{"formula": "ordered Ba0.5Sr0.5PdSiGe2", "sg": "Amm2", "xc": "r2SCAN", "average nearest-neighbor distance around Sr (CN = 18) [angstrom]": 3.442}